First-principles data

LDA gives (Be, Si)-codoped w-AlN with Be on 4.17% and Si on 4.17% of cation sites (stress-free, one quasi-random Al44Be2Si2N48 cell, lowest unconstrained path found for polarization reversal in 48 formula units) (remark: not checked against measurements) a switching barrier of 89.8 meV per formula unit.

r2SCAN gives polar orthorhombic (Pca21) ZrO2 with La on 6.25% of the cation sites, Sc on 6.25% of the cation sites and compensating vacancies on 3.12% of the O sites (stress-free, one quasi-random Zr28La2Sc2O62 cell, uniform polarization reversal with oxygen crossing the cation planes, through Pbcm) (remark: not checked against measurements; a more distorted form of the stress-free polar phase is lower) a switching barrier of 135.2 meV per formula unit, an energy of the reversed state relative to the start, with the dopants left in place of -6.7 meV per formula unit and a spontaneous polarization (half the charge switched along c) of 69.1 μC/cm².

LDA predicts that Pca2₁ HfO2 with Y on 6.25% and Nb on 6.25% of the cation sites ((001) film at -2% biaxial strain, one quasi-random Hf28Y2Nb2O64 cell, uniform polarization reversal with the polar and spacer layers swapping roles) (remark: not checked against measurements) has a switching barrier of 65.3 meV per formula unit, an energy of the reversed state relative to the start, with the dopants left in place of -1.3 meV per formula unit and a spontaneous polarization (half the charge switched along c) of 61.9 μC/cm².

r2SCAN predicts that polar orthorhombic (Pca21) ZrO2 with Ga on 6.25% of the cation sites and compensating vacancies on 1.56% of the O sites ((111) film at +1% biaxial strain, one quasi-random Zr30Ga2O63 cell, uniform polarization reversal with the polar and spacer layers swapping roles) (remark: not checked against measurements) has a switching barrier of 26.4 meV per formula unit, an energy of the reversed state relative to the start, with the dopants left in place of 22.7 meV per formula unit and a spontaneous polarization (half the charge switched along c) of 38.2 μC/cm².

r2SCAN+rVV10 gives wurtzite AlN with Mg on 16.7% of the cation sites and Zr on 16.7% of the cation sites ((0001) film at -1% biaxial strain, one quasi-random Al32Mg8Zr8N48 cell, uniform polarization reversal through the layered hexagonal structure) (remark: not checked against measurements) a switching barrier of 322.5 meV per formula unit, an energy of the reversed state relative to the start, with the dopants left in place of -5.9 meV per formula unit and a spontaneous polarization (half the charge switched along c) of 121.0 μC/cm².

LDA predicts that polar orthorhombic (Pca21) ZrO2 with Ta on 6.25% of the cation sites and N on 3.12% of the anion sites (stress-free, one quasi-random Zr30Ta2O62N2 cell, lowest unconstrained path found for polarization reversal in 32 formula units) (remark: not checked against measurements) has a switching barrier of 38.9 meV per formula unit.

PBEsol predicts that wurtzite ZnO with Se on 4.17% of the anion sites (stress-free, Zn48O46Se2 cell, uniform polarization reversal through the layered hexagonal structure) (remark: not checked against measurements) has a switching barrier of 153.0 meV per formula unit, an energy of the reversed state relative to the start, with the dopants left in place of 0.0 meV per formula unit and a spontaneous polarization (half the charge switched along c) of 83.6 μC/cm².

LDA gives polar orthorhombic (Pca21) ZrO2 with Ce on 12.5% of the cation sites ((111) film at +2% biaxial strain, one quasi-random Zr28Ce4O64 cell, uniform polarization reversal through the tetragonal structure) (remark: not checked against measurements; probably an upper bound) a switching barrier of 10.7 meV per formula unit.

PBEsol predicts that the polar orthorhombic Pca21 phase of ZrO2 codoped with nitrogen on 3.12% and chlorine on 3.12% of the anion sites (stress-free, Zr32O60N2Cl2 cell, lowest unconstrained path found for polarization reversal in 32 formula units) (remark: not checked against measurements) has a switching barrier of 44.3 meV per formula unit.

HSE06 on r2SCAN+rVV10 geometries predicts that wurtzite GaN with Zn on 8.33% of the cation sites and Hf on 8.33% of the cation sites ((0001) film at +2% biaxial strain, one quasi-random Ga40Zn4Hf4N48 cell, uniform polarization reversal through the layered hexagonal structure) (remark: not checked against measurements) has a switching barrier of 368.6 meV per formula unit.

r2SCAN gives polar orthorhombic (Pca21) ZrO2 with Ba on 6.25% of the cation sites and compensating vacancies on 3.12% of the O sites ((001) film at 0% biaxial strain, one quasi-random Zr30Ba2O62 cell, uniform polarization reversal with oxygen crossing the cation planes, through Pbcm) (remark: not checked against measurements) a switching barrier of 124.5 meV per formula unit, an energy of the reversed state relative to the start, with the dopants left in place of 0.1 meV per formula unit and a spontaneous polarization (half the charge switched along c) of 61.5 μC/cm².

r2SCAN gives polar orthorhombic (Pca21) Hf0.5Zr0.5O2 ((011) film at +1% biaxial strain, one quasi-random Hf16Zr16O64 cell, uniform polarization reversal with oxygen crossing the cation planes, through Pbcm) (remark: not checked against measurements) a switching barrier of 162.9 meV per formula unit and a spontaneous polarization (half the charge switched along c) of 70.2 μC/cm².

r2SCAN predicts that the polar orthorhombic Pca21 phase of HfO2 codoped with nitrogen on 1.56% and hydrogen on 1.56% of the anion sites (stress-free, Hf32O62NH cell, lowest unconstrained path found for polarization reversal in 32 formula units) (remark: not checked against measurements) has a switching barrier of 59.3 meV per formula unit.

HSE06 on r2SCAN+rVV10 geometries predicts that polar orthorhombic (Pca21) ZrO2 with Ca on 3.12% of the cation sites and W on 3.12% of the cation sites (stress-free, one quasi-random Zr30CaWO64 cell, uniform polarization reversal through the tetragonal structure) (remark: not checked against measurements) has a switching barrier of 32.3 meV per formula unit.

r2SCAN+rVV10 gives polar orthorhombic (Pca21) HfO2 with Er on 6.25% of the cation sites and compensating vacancies on 1.56% of the O sites ((111) film at 0% biaxial strain, one quasi-random Hf30Er2O63 cell, uniform polarization reversal with oxygen crossing the cation planes, through Pbcm) (remark: not checked against measurements) a switching barrier of 165.8 meV per formula unit, an energy of the reversed state relative to the start, with the dopants left in place of 3.0 meV per formula unit, a spontaneous polarization (half the charge switched along c) of 67.3 μC/cm² and a spontaneous polarization (normal to the film) of 39.1 μC/cm².

r2SCAN predicts that Hf0.5Zr0.5O2 in the polar orthorhombic phase (space group Pca2_1, No. 29) with uncompensated V_O on 1.56% of O sites ((111) film at -2% biaxial strain, one quasi-random Hf16Zr16O63 cell, lowest unconstrained path found for polarization reversal in 32 formula units) (remark: not checked against measurements; a path that begins at a vacancy wasn't tried) has a switching barrier of 29.3 meV per formula unit.